Simulation summary

InGa3Al2N6 (indium gallium aluminum nitride) (C222), neutral Ga self-interstitial, 24-atom cell by r2SCAN meta-GGA => maximum change in position of a host atom 1.018 angstrom
Li2Sn2Se3 (lithium tin selenide) (P-1), Pb on the Sn site, 1 in 10 by optB88-vdW (remark: doubtful: it includes the strain energy of another functional's geometry) => substitution energy -0.1 eV
SnGe5 (tin germanide) (P-3m1), neutral Sn self-interstitial, 36-atom cell by HSE12 (remark: doubtful: the cell, or its vacuum, may be too small for this result) => N(E) within ~0.4 eV of E_F 0.133 states/eV per atom
IrPdGe2 (Pmn21), (100) surface, 3.6 Å film by GGA-PBEsol => surface formation energy 1.3 J m-2
Hf-Zr-Co compound Hf3ZrCo2 (Pmc2_1), Ni on the Co site (next to 5 Hf and 2 Zr), 1 in 8 by BEEF-vdW => N(E) within ~0.4 eV of E_F 0.793 states/eV per atom
AgInSbS4 (Imma), Br substituting for S (next to 1 Ag, 1 In and 2 Sb), 1 in 16 by r2SCAN meta-GGA => substitution energy -0.7 eV
Ba2Y2AgAuTe6 (Amm2) by r2SCAN meta-GGA => energy at which optical absorption first reaches 10 per micrometre 2.526 eV, reflectance (589 nm) 30.58 %, refractive index at 589 nm 3.457, extinction coefficient k at 589 nm 0.234, refractive index at 193 nm 1.622, extinction coefficient k at 193 nm 1.829
RhTeBr (P3m1), Pd on the Rh site, 1 in 9 by BEEF-vdW => substitution energy 0.6 eV
La-In-Ga compound La4InGa2 (R-3m) by HSE06 hybrid DFT => N(E) within ~0.2 eV of E_F 0.848 states/eV per atom
CdSO4 (Cmcm), F substituting for O (2-fold site), 1 in 24 by DFT-LDA => theoretical max. energy gap near E_F 2.642 eV, theoretical occupied-unoccupied gap 0.000 eV
CsCl-type cobalt monosilicide, Cd on the Co site, 1 in 16 by r2SCAN meta-GGA => N(E) within ~0.4 eV of E_F 0.510 states/eV per atom, spin polarization around the Fermi energy -55.26 %, total spin magnetic moment of the cell 12.09 Bohr magnetons, largest atomic spin magnetic moment 0.949 Bohr magnetons
karelianite (divanadium trioxide), (11-20) facet, 9.5 Å film by GGA-PBEsol (remark: doubtful) => surface formation energy 1.6 J m-2
BaAu2SnSb (barium gold tin antimonide) (I-4m2), (100) facet, 7.1 Å film by r²SCAN+D3(BJ)-ATM => work function Φ 3.9 eV
ZrTiSb2 (zirconium titanium antimonide) (P2_1), neutral vacancy on the Zr sublattice, 32-atom cell by r²SCAN+SOC => N(E) within ~0.4 eV of E_F 0.590 states/eV per atom
HfTiAsP (P6_3mc), Se on the P site, 1 in 8 by r2SCAN meta-GGA => substitution energy 0.7 eV
Co3GaC (cobalt gallium carbide) (Pm-3m), Ge on the Ga site, 1 in 7 by GGA-PBEsol => N(E) within ~0.4 eV of E_F 0.765 states/eV per atom
AuBe5-type UPt5 by rVV10 (remark: doubtful) => V/N 18 Å³ per atom
Na2HSI (P2_1/m), neutral vacancy on the I sublattice, 40-atom cell by HSE06 hybrid DFT (remark: doubtful: a hybrid seldom loses a moment, so this one has probably kept a false state from its start) => theoretical max. energy gap near E_F 3.616 eV, theoretical occupied-unoccupied gap 0.000 eV, total spin magnetic moment of the cell 0.000 Bohr magnetons, largest atomic spin magnetic moment 0.000 Bohr magnetons
LiNi2IO6 (R3), neutral Ni-on-I antisite, 40-atom cell by r²SCAN+rVV10 => total spin magnetic moment of the cell 3 Bohr magnetons, largest atomic spin magnetic moment 1.649 Bohr magnetons
VPt3 (Pm-3m), (311) surface, 3.5 Å film by r2SCAN meta-GGA (remark: doubtful) => work function Φ 4.9 eV
SrScAgSe3 (strontium scandium silver selenide) (Cmcm) by GGA-PBEsol => m_h* (harmonic average over directions) 0.344 m_e, median of the optical transition energies 4.001 eV
K2SiP2 (Ibam) by HSE06 hybrid DFT => theoretical max. energy gap near E_F 1.986 eV, theoretical occupied-unoccupied gap 1.986 eV
plumbic oxide (Pnma), Ir on the Pb site, 1 in 8 by r2SCAN meta-GGA => N(E) within ~0.4 eV of E_F 0.091 states/eV per atom
PbB2ZrO6 (R-3), Bi substituting for Pb, 1 in 7 by SevenNet-0 (machine-learned potential) => substitution energy 0.9 eV
CdHgZn3Te5 (cadmium mercury zinc telluride) (Cm), neutral Hg self-interstitial, 30-atom cell, from the pure elements by GGA-PBEsol => E_form 1.5 eV
Ni-Au-In compound NiAuIn4 (P4/mmm), neutral vacancy on the Au sublattice, 24-atom cell by GGA-PBEsol => N(E) within ~0.4 eV of E_F 0.434 states/eV per atom
Ti3In2Se6 (titanium indium selenide) (C2/m), (010) facet, 10.6 Å film by r2SCAN meta-GGA => work function Φ 4.4 eV
Sr-Ca-Au compound Sr2CaAu (Pnma) by GGA-PBEsol => lowest zone-centre optic mode frequency (negative when imaginary) 25.07 1/cm
Zr13Re2Te12 (zirconium rhenium telluride) (P1), close pair by HSE06 hybrid DFT (remark: doubtful: it includes the strain energy of another functional's geometry) => pair association energy (negative favors association) 0.983 eV
Zr-In compound Zr2In (C2/m), (001) facet, 13.8 Å film by MACE-MPA-0 (machine-learned potential) => surface formation energy 1.3 J m-2
Sc-Ag-Zn compound ScAg8Zn4 (C2/m) by BLYP => N(E) within ~0.4 eV of E_F 0.456 states/eV per atom
MgCd2HgTe4 (R3m), (11-20) surface, 6.9 Å film by r2SCAN meta-GGA => surface formation energy 0.3 J m-2